formula & space group & theory & result \\
\hline
SnSO4 & P21/c & r2SCAN & m$_h$* (DOS) 8.4 m_0; valence band effective density of states N$_v$ at 300 K 6.1e+20 cm^-3; splitting of the top two valence bands 0.00 eV \\
CsTlZnBr$_4$ & P2$_1$/m, #11 & r2SCAN+rVV10 & calculated minimum direct band gap 4.01 eV; calculated electronic band gap E$_g$ with SOC included 3.56 eV \\
Sr2GaSn3 & Pmm2 & r2SCAN & formation energy -0.51 eV/atom \\
Pd6Ga2Sb & P-62m & r2SCAN & ε″ (interband, 0.5 eV) 58; ε″ (interband, 0.75 eV) 29; ε″ (interband, 1 eV) 19; ε″ (interband, 1.25 eV) 21; ε″ (interband, 1.5 eV) 21; ε″ (interband, 2 eV) 20 \\